Calculated properties

Q: What does r2SCAN give for orthorhombic IrNiTi₂ (space group Fmmm, no. 69)?
A: The mean Bader charge (Ti) is 1.44 e, the mean Bader charge (Ni) is -0.96 e and the mean Bader charge (Ir) is -1.93 e.

Task: estimate the r²SCAN+rVV10 result for monoclinic BaPTe₃ (space group P2₁/c, no. 14).
Answer: mean Bader charge (Ba) 1.43 e, mean Bader charge (P) -0.18 e and mean Bader charge (Te) -0.42 e

Task: estimate the r2SCAN result for monoclinic CoNiS₄ (space group P2₁/c, no. 14).
Answer: mean Bader charge (Ni) 0.78 e, mean Bader charge (Co) 0.75 e and mean Bader charge (S) -0.38 e

Q: What does r²SCAN+rVV10 give for triclinic C₈H₉NO₂S (space group P1̄, no. 2)?
A: The mean Bader charge (C) is 0.20 e, the mean Bader charge (H) is 0.23 e, the mean Bader charge (O) is -1.29 e, the mean Bader charge (N) is -1.24 e and the mean Bader charge (S) is 0.11 e.

Task: estimate the r2SCAN result for triclinic SnIn₈Ag₂ (space group P1̄, no. 2).
Answer: mean Bader charge (Ag) -0.43 e, mean Bader charge (In) 0.13 e and mean Bader charge (Sn) -0.15 e

Task: estimate the r2SCAN result for tetragonal Ir₃MnLa₂Ge₄ (space group P4̄m2, no. 115).
Answer: mean Bader charge (La) 1.61 e, mean Bader charge (Mn) 0.59 e, mean Bader charge (Ir) -1.26 e and mean Bader charge (Ge) 0.00 e

Task: estimate the r2SCAN result for monoclinic SnIn₂Ba (space group P2₁/m, no. 11).
Answer: mean Bader charge (Ba) 1.26 e, mean Bader charge (In) -0.31 e and mean Bader charge (Sn) -0.64 e

Task: estimate the r²SCAN+rVV10 result for monoclinic C₁₃H₁₈BrNO₂ (space group P2₁, no. 4).
Answer: mean Bader charge (C) 0.15 e, mean Bader charge (H) 0.13 e, mean Bader charge (O) -1.23 e, mean Bader charge (N) -1.11 e and mean Bader charge (Br) -0.72 e

Task: estimate the r²SCAN+rVV10 result for triclinic C₂₂H₃₀FeO₄ (space group P1̄, no. 2).
Answer: mean Bader charge (Fe) 0.82 e, mean Bader charge (H) 0.04 e, mean Bader charge (C) 0.13 e and mean Bader charge (O) -1.20 e

Q: What does r²SCAN+rVV10 give for orthorhombic TlBr₂Cl (space group Pnna, no. 52)?
A: The mean Bader charge (Tl) is 1.23 e, the mean Bader charge (Br) is -0.35 e and the mean Bader charge (Cl) is -0.52 e.

Q: What does r²SCAN+rVV10 give for orthorhombic BiAu₂Sr₂ (space group Immm, no. 71)?
A: The mean Bader charge (Sr) is 1.39 e, the mean Bader charge (Au) is -1.04 e and the mean Bader charge (Bi) is -0.70 e.

Q: What does r2SCAN give for rhombohedral InAuPd₂Sc₄ (space group R3̄m, no. 166)?
A: The mean Bader charge (Sc) is 1.57 e, the mean Bader charge (Pd) is -1.65 e, the mean Bader charge (Au) is -1.95 e and the mean Bader charge (In) is -1.03 e.

Q: What does r²SCAN+rVV10 give for orthorhombic NpTlLiSe₃ (space group Cmcm, no. 63)?
A: The mean Bader charge (Li) is 0.87 e, the mean Bader charge (Tl) is 0.61 e, the mean Bader charge (Np) is 1.89 e and the mean Bader charge (Se) is -1.12 e.

Q: What does r2SCAN give for orthorhombic In₂PdCe (space group Cmcm, no. 63)?
A: The mean Bader charge (Ce) is 1.39 e, the mean Bader charge (Pd) is -1.10 e and the mean Bader charge (In) is -0.14 e.

Q: What does r2SCAN give for tetragonal MgY₂Si₂ (space group P4/mbm, no. 127)?
A: The mean Bader charge (Y) is 1.52 e, the mean Bader charge (Mg) is 0.97 e and the mean Bader charge (Si) is -2.01 e.

Task: estimate the r2SCAN result for MgAu2Sn (space group Cmcm).
Answer: mean Bader charge (Mg) 1.63 e, mean Bader charge (Au) -1.11 e and mean Bader charge (Sn) 0.59 e